{"formula": "Li6BaPd", "sg": "Immm", "xc": "r2SCAN", "formation energy per atom [eV/atom]": -0.1}